Relaxed structures from a DFT study of a Si vacancy near the interface of Al2O3 on 4H-SiC(0001)

They can include metastable forms and reference structures, such as a clean host or a free molecule. Learned potentials proposed many of the starting structures, and made any amorphous part.

A periodic cell (Al50C75H4O81Si74, charge +2), relaxed in HSE06:
284
Lattice="11.0974 0 0 -0.4268 11.0892 0 0.2194 0.2714 24.2736" pbc="T T T"
C 8.166 0.809 0.141
C 10.364 3.161 0.213
C 7.359 3.759 0.219
C 0.41 8.263 0.235
C 8.638 8.911 0.222
C 5.52 9.614 0.165
C 2.598 10.603 0.207
C -0.006 0.197 0.256
C 5.191 1.588 0.328
C 2.295 2.48 0.374
C 4.438 4.685 0.381
C 1.345 5.373 0.351
C 9.451 6.031 0.407
C 6.286 6.547 0.382
O 3.184 7.789 0.356
Si 6.478 0.287 0.814
Si 8.652 2.529 0.799
Si 6.827 8.394 0.82
Si 3.824 9.258 0.836
Si 0.863 10.004 0.789
Si 0.503 1.924 0.867
Si 5.698 3.285 0.92
Si 7.764 5.432 0.939
Si 1.72 7.148 0.863
Si 8.981 10.705 0.886
Si 3.503 1.148 0.99
Si 2.692 4.181 1.041
C 5.099 5.881 1.031
Si 9.898 7.744 0.997
Si 10.742 4.812 1.053
C 4.807 6.2 2.506
C 6.48 0.309 2.722
C 8.629 2.543 2.722
C 1.783 7.015 2.749
C 6.929 8.465 2.706
C 3.89 9.221 2.717
C 0.922 9.984 2.713
C 3.494 1.097 2.826
C 0.519 1.849 2.761
C 5.645 3.276 2.784
C 7.774 5.486 2.798
C 9.897 7.737 2.839
C 9.024 10.685 2.766
C 2.635 4.062 2.862
C 10.747 4.782 2.875
Si 5.207 7.968 3.287
Si 1.773 0.596 3.405
Si 9.899 1.324 3.388
Si 6.929 2.027 3.383
Si 3.933 2.813 3.447
Si 9.04 4.25 3.442
Si 6.085 4.982 3.404
Si 3.079 5.788 3.369
Si 8.186 7.231 3.414
Si 2.192 8.742 3.386
Si 10.321 9.477 3.406
Si 7.328 10.186 3.388
Si 4.354 10.927 3.397
Si 0.93 3.545 3.464
Si 0.09 6.515 3.455
C 5.189 7.957 5.211
C 1.777 0.582 5.292
C 9.894 1.323 5.284
C 6.908 2.044 5.278
C 3.924 2.802 5.316
C 0.933 3.537 5.33
C 9.032 4.265 5.316
C 6.04 5.023 5.278
C 3.083 5.778 5.266
C 0.083 6.498 5.324
C 8.179 7.233 5.293
C 2.201 8.723 5.277
C 10.322 9.464 5.291
C 7.325 10.181 5.276
C 4.344 10.923 5.282
Si 6.476 0.319 5.915
Si 3.488 1.066 5.918
Si 0.502 1.807 5.933
Si 8.606 2.539 5.93
Si 5.635 3.285 5.919
Si 2.645 4.043 5.925
Si 10.744 4.768 5.945
Si 7.757 5.51 5.923
Si 4.772 6.258 5.913
Si 1.791 6.997 5.925
Si 9.891 7.737 5.922
Si 6.89 8.46 5.902
Si 3.914 9.198 5.898
Si 0.928 9.948 5.925
Si 9.033 10.686 5.913
C 6.464 0.318 7.797
C 3.486 1.067 7.798
C 0.502 1.8 7.812
C 8.595 2.539 7.812
C 5.635 3.293 7.8
C 2.639 4.033 7.807
C 10.739 4.761 7.82
C 7.756 5.51 7.797
C 4.77 6.252 7.798
C 1.784 6.976 7.81
C 9.885 7.731 7.795
C 6.884 8.459 7.79
C 3.911 9.197 7.798
C 0.93 9.93 7.806
C 9.027 10.683 7.796
Si 8.159 0.809 8.438
Si 5.196 1.561 8.42
Si 2.214 2.301 8.434
Si 10.306 3.024 8.431
Si 7.337 3.799 8.449
Si 4.35 4.523 8.428
Si 1.35 5.251 8.45
Si 9.461 6.01 8.438
Si 6.479 6.734 8.445
Si 3.486 7.477 8.446
Si 0.495 8.203 8.442
Si 8.593 8.954 8.427
Si 2.631 10.435 8.445
Si 10.744 11.155 8.43
Si 5.612 9.684 8.455
C 8.131 0.798 10.337
C 5.191 1.571 10.294
C 2.215 2.303 10.341
C 10.288 3.003 10.308
C 4.348 4.511 10.321
C 9.472 6.02 10.309
C 6.481 6.725 10.326
C 3.472 7.469 10.346
C 0.498 8.185 10.338
C 8.585 8.956 10.305
C 10.744 11.136 10.314
C 7.343 3.817 10.361
C 1.342 5.226 10.355
C 5.596 9.676 10.368
C 2.624 10.446 10.355
Si 0.493 1.783 10.892
Si 8.573 2.52 10.89
Si 5.643 3.288 10.901
Si 2.643 4.024 10.926
Si 10.7 4.741 10.938
Si 4.78 6.243 10.933
Si 9.869 7.741 10.947
Si 9.014 10.672 10.895
Si 6.413 0.314 10.984
Si 3.499 1.09 10.952
Si 7.798 5.562 11.02
Si 1.768 6.94 10.951
Si 6.888 8.44 10.989
Si 3.887 9.191 10.963
Si 0.92 9.901 10.955
H 0.527 1.734 12.369
H 4.752 6.214 12.424
O 10.572 4.653 12.52
O 9.096 10.735 12.536
O 6.173 0.375 12.624
O 3.629 1.187 12.641
O 8.453 2.451 12.557
O 5.64 3.206 12.576
O 2.797 4.027 12.607
O 1.848 6.887 12.616
O 9.749 7.909 12.603
O 6.923 8.303 12.589
O 3.743 9.297 12.625
O 0.894 9.697 12.606
O 7.994 5.721 12.651
Al 4.076 2.943 13.518
Al 8.109 7.407 13.532
Al 4.221 10.875 13.483
Al 9.36 4.048 13.64
Al 6.9 2.338 13.729
Al 2.018 8.479 13.659
Al 10.126 9.438 13.662
Al 9.556 1.023 13.761
Al 2.538 5.399 13.914
O 10.334 2.581 14.143
O 10.413 11.077 14.482
O 7.945 1.015 14.6
O 5.129 1.969 14.646
O 7.731 3.743 14.575
O 8.696 8.875 14.624
O 3.926 4.386 14.701
O 2.803 7.054 14.745
O 2.7 10.088 14.674
O 0.464 8.809 14.778
O 1.267 4.484 14.945
Al 1.022 10.907 14.934
O 1.961 1.523 15.03
O 9.748 5.178 15.042
Al 0.705 2.723 15.074
O 7.623 6.796 15.229
O 5.047 10.59 15.241
Al 7.956 5.109 15.684
Al 6.671 11.216 15.8
Al 0.129 5.43 15.933
Al 3.743 9.596 16.14
Al 4.722 1.261 16.232
Al 8.092 8.36 16.197
Al 4.413 4.299 16.38
Al 2.778 7.114 16.499
O 0.878 6.867 16.611
Al 0.293 8.58 16.573
O 10.931 2.347 16.66
O 0.527 10.528 16.727
O 6.177 4.344 16.76
O 4.47 7.984 16.78
O 6.378 1.375 16.93
O 7.335 10.008 16.886
O 2.247 8.811 16.971
O 3.979 2.676 17.096
O 3.224 5.463 17.227
O 9.613 8.411 17.237
O 8.841 5.032 17.319
O 3.494 11.022 17.265
Al 0.266 0.906 17.53
O 0.333 4.65 17.58
Al 6.826 2.955 17.701
O 7.203 7.43 17.674
Al 10.023 3.538 17.759
O 8.505 2.621 18.132
Al 5.555 7.785 18.15
Al 1.831 10.227 18.082
Al 1.895 4.976 18.337
Al 8.557 6.467 18.286
O 1.795 0.938 18.471
Al 3.22 2.003 18.545
O 9.606 11.239 18.475
O 0.427 8.942 18.739
Al 7.037 10.308 18.657
O 5.471 9.472 18.832
Al 9.762 9.469 18.902
O 2.347 3.446 19.176
O 10.62 2.655 19.282
Al 9.143 1.477 19.432
O 6.119 3.484 19.361
O 9.887 6.845 19.444
O 7.321 0.791 19.549
O 4.568 1.259 19.547
Al 4.298 10.581 19.523
O 1.674 6.212 19.602
O 5.158 6.587 19.56
O 8.089 9.229 19.556
O 2.685 9.952 19.622
O 7.841 5.64 19.714
Al 0.427 7.459 19.713
Al 6.222 5.148 19.959
Al 0.985 2.89 20.209
Al 5.975 2.072 20.469
O 10.085 9.666 20.803
Al 9.078 6.159 20.898
O 9.682 1.056 21.116
Al 4.243 7.019 21.092
O 1.592 1.498 21.165
O 0.743 4.292 21.236
O 4.451 10.204 21.303
O 2.763 7.846 21.413
Al 8.465 9.171 21.396
Al 2.685 9.623 21.406
Al 1.728 5.968 21.509
O 0.185 7.187 21.506
O 3.547 5.454 21.64
Al -0.189 11.24 21.551
O 4.603 2.666 21.666
O 7.331 2.329 21.764
O 6.35 5.091 21.834
O 8.111 7.366 21.772
O 1.06 9.929 21.933
O 9.241 4.73 21.983
O 5.489 7.868 22.038
O 7.238 10.35 21.97
Al 3.108 1.664 22.157
Al 8.421 0.906 22.395
Al 7.667 3.921 22.53
Al 5.665 9.666 22.469
Al 0.025 8.651 22.616
Al 4.241 4.193 22.689
Al 10.9 4.293 22.734
Al 6.679 6.745 22.675
O 2.938 11.233 23.038
O 9.354 9.127 23.093
O 10.968 0.63 23.167
O 2.793 3.06 23.217
O 1.2 5.475 23.224
H 5.406 1.845 23.511
H 9.705 6.35 23.591

A periodic cell (Al50C75H4O81Si74, charge +1, net moment 1 μB), relaxed in HSE06:
284
Lattice="11.0974 0 0 -0.4268 11.0892 0 0.2194 0.2714 24.2736" pbc="T T T"
C 8.159 0.822 0.113
C 10.353 3.172 0.192
C 7.347 3.774 0.206
C 0.357 8.351 0.17
C 5.502 9.635 0.187
C 0.005 0.166 0.282
C 5.177 1.587 0.329
C 4.417 4.631 0.332
C 1.347 5.405 0.309
C 8.569 8.929 0.257
C 2.537 10.66 0.349
C 2.259 2.496 0.367
C 9.454 6.048 0.402
C 6.321 6.571 0.358
Si 6.466 0.304 0.806
Si 0.481 1.93 0.842
Si 8.632 2.557 0.779
Si 1.653 7.203 0.756
Si 6.797 8.378 0.828
Si 5.662 3.319 0.893
Si 7.742 5.465 0.919
Si 3.82 9.347 0.859
Si 0.823 10.021 0.92
Si 8.957 10.714 0.871
Si 3.489 1.216 1.022
Si 2.694 4.208 0.999
Si 10.737 4.837 1.027
C 5.081 5.898 0.998
Si 9.858 7.771 0.976
C 4.81 6.193 2.536
C 6.473 0.319 2.713
C 0.506 1.849 2.744
C 8.623 2.551 2.708
C 1.793 7.045 2.664
C 6.905 8.466 2.715
C 3.873 9.207 2.709
C 3.485 1.112 2.846
C 5.639 3.285 2.773
C 2.631 4.074 2.833
C 7.767 5.493 2.789
C 9.889 7.752 2.823
C 0.907 9.98 2.786
C 9.016 10.699 2.757
C 10.745 4.791 2.851
Si 3.089 5.807 3.333
Si 5.19 7.943 3.29
Si 1.762 0.612 3.418
Si 9.886 1.336 3.38
Si 6.918 2.047 3.369
Si 3.934 2.838 3.442
Si 0.929 3.555 3.438
Si 9.029 4.263 3.42
Si 6.061 5.006 3.387
Si 0.088 6.529 3.412
Si 8.172 7.23 3.401
Si 2.184 8.74 3.393
Si 10.296 9.483 3.421
Si 7.316 10.188 3.377
Si 4.349 10.937 3.388
C 3.073 5.788 5.244
C 5.181 7.96 5.213
C 1.769 0.593 5.296
C 9.887 1.331 5.278
C 6.902 2.052 5.269
C 3.92 2.815 5.312
C 0.929 3.543 5.311
C 9.03 4.272 5.301
C 6.041 5.024 5.277
C 0.085 6.509 5.292
C 8.175 7.237 5.284
C 2.197 8.722 5.276
C 10.307 9.471 5.297
C 7.318 10.188 5.267
C 4.337 10.925 5.272
Si 6.471 0.328 5.903
Si 3.483 1.078 5.91
Si 0.493 1.819 5.927
Si 8.599 2.55 5.919
Si 5.633 3.298 5.914
Si 2.639 4.054 5.911
Si 10.742 4.777 5.923
Si 7.75 5.512 5.914
Si 4.768 6.257 5.901
Si 1.787 6.997 5.915
Si 9.884 7.739 5.91
Si 6.885 8.464 5.891
Si 3.911 9.199 5.894
Si 0.919 9.953 5.918
Si 9.021 10.696 5.909
C 6.459 0.326 7.785
C 3.482 1.075 7.79
C 0.496 1.81 7.805
C 8.588 2.549 7.804
C 5.631 3.299 7.798
C 2.633 4.042 7.799
C 10.735 4.77 7.805
C 7.753 5.515 7.792
C 4.762 6.254 7.788
C 1.777 6.979 7.8
C 9.88 7.734 7.784
C 6.88 8.465 7.778
C 3.906 9.203 7.789
C 0.925 9.936 7.796
C 9.02 10.692 7.79
Si 8.153 0.82 8.43
Si 5.192 1.569 8.414
Si 2.21 2.31 8.428
Si 10.299 3.035 8.422
Si 7.33 3.806 8.45
Si 4.344 4.527 8.425
Si 1.344 5.255 8.446
Si 9.456 6.015 8.432
Si 6.473 6.739 8.434
Si 3.48 7.48 8.434
Si 0.489 8.208 8.43
Si 8.589 8.96 8.415
Si 5.609 9.691 8.441
Si 2.627 10.443 8.432
Si 10.738 11.164 8.42
C 8.128 0.808 10.327
C 5.188 1.578 10.286
C 2.212 2.31 10.338
C 10.283 3.013 10.299
C 4.342 4.516 10.322
C 9.467 6.025 10.305
C 6.474 6.733 10.313
C 3.466 7.473 10.33
C 0.491 8.191 10.32
C 8.58 8.963 10.292
C 5.595 9.684 10.347
C 2.621 10.452 10.336
C 10.739 11.145 10.302
C 7.337 3.823 10.367
C 1.335 5.231 10.356
Si 3.498 1.092 10.942
Si 0.486 1.791 10.884
Si 8.571 2.527 10.893
Si 5.635 3.291 10.912
Si 2.639 4.032 10.934
Si 10.691 4.746 10.94
Si 4.775 6.251 10.925
Si 1.76 6.95 10.945
Si 9.864 7.749 10.938
Si 3.887 9.195 10.94
Si 0.918 9.907 10.935
Si 9.01 10.679 10.887
Si 6.412 0.321 10.97
Si 7.79 5.575 11.02
Si 6.882 8.448 10.977
H 0.508 1.749 12.361
H 4.751 6.228 12.415
O 10.553 4.645 12.521
O 9.088 10.741 12.525
O 6.182 0.38 12.607
O 3.634 1.179 12.625
O 8.465 2.449 12.562
O 5.626 3.197 12.587
O 2.797 4.03 12.617
O 7.97 5.753 12.644
O 1.832 6.906 12.603
O 9.741 7.917 12.591
O 6.911 8.32 12.575
O 3.766 9.29 12.592
O 0.899 9.706 12.576
Al 4.05 2.905 13.54
Al 8.094 7.429 13.532
Al 4.237 10.856 13.469
Al 2.005 8.478 13.64
Al 6.902 2.335 13.737
Al 9.377 4.032 13.671
Al 10.135 9.435 13.658
Al 9.562 1.019 13.762
Al 2.549 5.372 13.95
O 10.338 2.573 14.183
O 10.449 11.084 14.438
O 7.95 1.009 14.603
O 5.128 1.934 14.646
O 7.735 3.749 14.576
O 8.679 8.898 14.607
O 2.709 10.1 14.604
O 3.918 4.344 14.74
O 2.852 7.032 14.72
O 0.461 8.773 14.726
O 2.011 1.578 14.948
Al 1.062 10.964 14.896
O 1.264 4.48 14.976
Al 0.717 2.724 15.11
O 9.762 5.158 15.068
O 7.648 6.801 15.236
O 5.094 10.514 15.175
Al 7.971 5.113 15.704
Al 6.669 11.18 15.787
Al 0.132 5.425 15.981
Al 3.771 9.584 16.073
Al 4.716 1.28 16.246
Al 8.137 8.364 16.21
Al 4.408 4.302 16.429
Al 2.798 7.111 16.477
Al 0.33 8.579 16.52
O 0.916 6.857 16.581
O 11 2.324 16.715
O 0.572 10.575 16.657
O 6.185 4.327 16.771
O 4.488 8.004 16.822
O 2.241 8.81 16.82
O 6.379 1.351 16.921
O 7.319 9.992 16.904
O 9.693 8.476 17.145
O 3.455 11.031 17.124
O 4.006 2.672 17.158
O 8.845 5.019 17.34
O 3.227 5.48 17.255
Al 0.26 0.841 17.598
Al 6.843 2.928 17.7
O 0.33 4.679 17.655
O 7.239 7.423 17.706
Al 10.041 3.522 17.79
Al 1.896 10.239 17.951
O 8.524 2.587 18.113
Al 5.591 7.802 18.188
Al 1.88 5.11 18.417
Al 8.542 6.415 18.374
O 1.847 0.889 18.505
Al 3.23 1.992 18.597
O 9.635 11.195 18.566
Al 7.07 10.332 18.68
O 0.526 9.081 18.764
Al 9.825 9.064 18.961
O 5.527 9.461 18.964
O 2.344 3.474 19.188
O 10.612 2.633 19.317
O 2.827 9.502 19.336
Al 9.162 1.441 19.436
O 6.107 3.446 19.359
O 9.712 7.224 19.411
O 7.329 0.823 19.578
O 4.523 1.076 19.612
O 1.788 6.44 19.642
O 5.223 6.538 19.565
O 8.119 9.305 19.604
O 7.986 5.536 19.804
Al 4.241 10.372 19.753
Al 6.336 5.116 19.973
Al 1.59 8.362 20.032
Al 0.986 2.899 20.197
Al 5.961 2.022 20.451
Al 9.331 6.364 20.945
O 10.083 9.635 20.994
O 1.541 1.458 21.142
Al 4.247 6.87 21.075
O 9.654 1.069 21.198
O 0.698 4.311 21.189
Al 8.388 9.187 21.404
Al 1.601 5.952 21.451
O 2.755 7.748 21.467
O 4.285 10.055 21.523
Al 10.833 11.264 21.476
O 3.493 5.352 21.591
O -0.058 7.05 21.64
O 1.231 9.565 21.552
O 4.553 2.557 21.654
O 8.071 7.4 21.747
O 7.288 2.358 21.769
O 6.342 5.087 21.829
O 7.135 10.372 21.945
O 9.25 4.795 22.008
O 5.432 7.804 22.043
Al 3.059 1.555 22.14
Al 8.293 0.931 22.371
Al 2.779 9.362 22.391
Al 7.686 3.973 22.508
Al 10.946 8.706 22.497
Al 5.669 9.576 22.522
Al 4.176 4.128 22.677
Al 10.861 4.335 22.716
Al 6.696 6.735 22.664
O 9.209 9.142 23.135
O 2.738 11.092 23.131
O 2.763 2.948 23.201
O 1.229 5.413 23.2
O -0.179 11.331 23.16
H 5.376 1.85 23.51
H 9.708 6.371 23.588
O 3.244 8.351 24.234

A periodic cell (Al50C75H4O81Si74), relaxed in HSE06:
284
Lattice="11.0974 0 0 -0.4268 11.0892 0 0.2194 0.2714 24.2736" pbc="T T T"
C 8.156 0.825 0.115
C 10.352 3.175 0.195
C 7.348 3.775 0.2
C 0.357 8.355 0.171
C 5.499 9.651 0.195
C 0.002 0.172 0.288
C 5.187 1.605 0.345
C 4.389 4.614 0.301
C 1.342 5.41 0.314
C 6.341 6.593 0.344
C 8.572 8.935 0.255
C 2.248 2.494 0.373
C 9.448 6.042 0.412
C 2.533 10.665 0.353
Si 6.456 0.316 0.809
Si 0.477 1.935 0.849
Si 8.623 2.566 0.775
Si 1.65 7.202 0.759
Si 6.792 8.376 0.807
Si 5.652 3.387 0.906
Si 7.699 5.471 0.925
Si 3.822 9.358 0.86
Si 0.821 10.026 0.921
Si 8.953 10.716 0.869
Si 3.499 1.227 1.02
Si 2.697 4.215 0.986
Si 10.732 4.845 1.029
Si 9.852 7.765 0.974
C 5.215 5.77 1.06
C 4.814 6.19 2.563
C 6.473 0.323 2.718
C 0.502 1.853 2.75
C 8.619 2.554 2.709
C 1.787 7.048 2.663
C 6.897 8.466 2.709
C 3.871 9.212 2.708
C 3.48 1.116 2.847
C 5.632 3.282 2.786
C 2.631 4.083 2.829
C 7.77 5.499 2.797
C 9.885 7.757 2.824
C 0.904 9.982 2.788
C 9.013 10.701 2.757
C 10.743 4.793 2.854
Si 3.102 5.819 3.329
Si 5.179 7.932 3.284
Si 1.761 0.616 3.414
Si 9.882 1.34 3.377
Si 6.91 2.053 3.364
Si 3.934 2.844 3.438
Si 0.932 3.563 3.433
Si 9.023 4.27 3.416
Si 6.051 5.014 3.356
Si 0.085 6.532 3.405
Si 8.165 7.23 3.395
Si 2.185 8.74 3.387
Si 10.292 9.484 3.416
Si 7.309 10.185 3.37
Si 4.347 10.94 3.381
C 3.072 5.788 5.247
C 5.181 7.962 5.216
C 1.769 0.594 5.297
C 9.886 1.332 5.279
C 6.903 2.052 5.27
C 3.918 2.817 5.315
C 0.929 3.546 5.311
C 9.031 4.273 5.303
C 6.047 5.02 5.277
C 0.085 6.512 5.291
C 8.173 7.239 5.285
C 2.197 8.723 5.275
C 10.306 9.472 5.296
C 7.317 10.188 5.267
C 4.335 10.927 5.271
Si 6.471 0.33 5.897
Si 3.484 1.081 5.905
Si 0.493 1.821 5.921
Si 8.598 2.552 5.914
Si 5.635 3.304 5.908
Si 2.639 4.056 5.907
Si 10.741 4.778 5.917
Si 7.745 5.511 5.908
Si 4.774 6.252 5.893
Si 1.788 6.997 5.91
Si 9.882 7.739 5.904
Si 6.883 8.464 5.887
Si 3.913 9.198 5.888
Si 0.919 9.954 5.912
Si 9.02 10.697 5.904
C 6.458 0.326 7.785
C 3.482 1.075 7.79
C 0.496 1.811 7.804
C 8.588 2.55 7.804
C 5.63 3.298 7.799
C 2.633 4.042 7.801
C 10.736 4.771 7.804
C 7.754 5.516 7.794
C 4.763 6.254 7.789
C 1.777 6.98 7.8
C 9.881 7.735 7.783
C 6.88 8.466 7.78
C 3.905 9.204 7.789
C 0.924 9.937 7.795
C 9.019 10.692 7.789
Si 8.153 0.82 8.425
Si 5.192 1.57 8.411
Si 2.21 2.311 8.424
Si 10.299 3.036 8.418
Si 7.329 3.808 8.446
Si 4.345 4.528 8.422
Si 1.344 5.257 8.443
Si 9.456 6.016 8.429
Si 6.473 6.739 8.431
Si 3.481 7.48 8.43
Si 0.489 8.208 8.426
Si 8.588 8.96 8.412
Si 5.609 9.692 8.438
Si 2.627 10.443 8.428
Si 10.737 11.165 8.416
C 8.128 0.809 10.326
C 5.187 1.578 10.286
C 2.211 2.311 10.338
C 10.283 3.013 10.297
C 4.342 4.516 10.323
C 9.468 6.026 10.305
C 6.475 6.734 10.314
C 3.466 7.474 10.33
C 0.491 8.192 10.32
C 8.581 8.963 10.292
C 5.596 9.685 10.349
C 2.621 10.452 10.335
C 10.739 11.145 10.3
C 7.336 3.823 10.368
C 1.335 5.232 10.356
Si 3.497 1.092 10.939
Si 0.486 1.791 10.881
Si 8.572 2.528 10.888
Si 5.634 3.291 10.91
Si 2.639 4.032 10.932
Si 10.692 4.747 10.936
Si 4.774 6.252 10.923
Si 1.761 6.952 10.943
Si 9.864 7.749 10.936
Si 3.887 9.196 10.938
Si 0.917 9.908 10.932
Si 9.01 10.679 10.884
Si 6.412 0.323 10.968
Si 7.791 5.574 11.018
Si 6.882 8.448 10.976
H 0.506 1.748 12.358
H 4.748 6.229 12.414
O 10.555 4.642 12.519
O 9.088 10.741 12.524
O 6.185 0.388 12.608
O 3.633 1.178 12.623
O 8.466 2.447 12.56
O 5.624 3.195 12.588
O 2.797 4.03 12.618
O 7.974 5.75 12.644
O 1.831 6.909 12.603
O 9.742 7.917 12.591
O 6.914 8.319 12.575
O 3.767 9.292 12.592
O 0.898 9.707 12.576
Al 4.047 2.901 13.538
Al 8.097 7.427 13.531
Al 4.24 10.858 13.47
Al 2.006 8.481 13.638
Al 6.901 2.329 13.73
Al 9.373 4.032 13.665
Al 10.135 9.436 13.656
Al 9.561 1.019 13.759
Al 2.549 5.369 13.951
O 10.336 2.573 14.182
O 10.448 11.085 14.438
O 7.95 1.007 14.602
O 5.119 1.922 14.643
O 7.732 3.746 14.572
O 8.681 8.896 14.607
O 2.71 10.099 14.602
O 3.918 4.338 14.743
O 2.854 7.029 14.72
O 0.463 8.779 14.728
O 2.008 1.577 14.944
Al 1.06 10.96 14.899
O 1.262 4.479 14.975
Al 0.714 2.722 15.11
O 9.762 5.158 15.06
O 7.648 6.799 15.233
O 5.101 10.501 15.168
Al 7.973 5.11 15.701
Al 6.667 11.179 15.787
Al 0.128 5.424 15.981
Al 3.774 9.58 16.071
Al 8.137 8.366 16.212
Al 4.711 1.283 16.25
Al 4.406 4.3 16.434
Al 2.796 7.109 16.479
Al 0.33 8.582 16.526
O 0.912 6.858 16.573
O 11.001 2.323 16.714
O 0.573 10.576 16.657
O 6.183 4.321 16.77
O 4.489 7.998 16.823
O 2.243 8.809 16.817
O 6.377 1.353 16.916
O 7.32 9.993 16.904
O 9.693 8.48 17.144
O 3.455 11.028 17.113
O 4.003 2.672 17.164
O 8.852 5.024 17.331
O 3.223 5.476 17.253
Al 0.264 0.842 17.603
Al 6.838 2.925 17.711
O 0.331 4.678 17.651
O 7.24 7.425 17.701
Al 10.042 3.523 17.793
Al 1.901 10.236 17.954
O 8.524 2.593 18.112
Al 5.59 7.798 18.194
Al 1.879 5.107 18.423
Al 8.544 6.417 18.371
O 1.853 0.886 18.499
Al 3.232 1.992 18.61
O 9.636 11.2 18.564
Al 7.069 10.33 18.683
O 0.531 9.078 18.759
Al 9.829 9.065 18.971
O 5.526 9.46 18.963
O 2.338 3.47 19.189
O 10.613 2.631 19.314
O 2.83 9.5 19.335
Al 9.156 1.44 19.439
O 6.1 3.447 19.363
O 9.716 7.223 19.403
O 7.331 0.824 19.566
O 4.526 1.068 19.609
O 1.783 6.439 19.634
O 5.224 6.532 19.557
O 8.122 9.305 19.603
O 7.991 5.532 19.79
Al 4.243 10.362 19.773
Al 6.343 5.118 19.985
Al 1.591 8.362 20.045
Al 0.982 2.9 20.207
Al 5.944 2.032 20.468
Al 9.336 6.366 20.944
O 10.089 9.644 20.984
O 1.534 1.449 21.131
Al 4.253 6.854 21.08
O 9.643 1.074 21.2
O 0.695 4.313 21.19
Al 8.391 9.193 21.411
Al 1.608 5.952 21.454
O 2.757 7.731 21.466
O 4.285 10.045 21.534
Al 10.819 11.273 21.484
O 3.487 5.333 21.567
O -0.053 7.055 21.629
O 1.24 9.549 21.558
O 4.53 2.549 21.653
O 8.082 7.408 21.731
O 7.278 2.363 21.762
O 6.36 5.105 21.824
O 7.131 10.376 21.94
O 9.253 4.799 21.997
O 5.434 7.801 22.024
Al 3.046 1.541 22.151
Al 8.279 0.938 22.381
Al 2.783 9.341 22.419
Al 7.683 3.982 22.517
Al 10.952 8.702 22.503
Al 5.675 9.565 22.539
Al 4.135 4.124 22.702
Al 10.857 4.346 22.725
Al 6.708 6.757 22.677
O 9.219 9.155 23.128
O 2.732 11.084 23.133
O 0.259 0.264 23.162
O 2.73 2.93 23.198
O 1.228 5.421 23.199
H 5.386 1.873 23.525
H 9.694 6.365 23.597
O 3.243 8.363 24.219
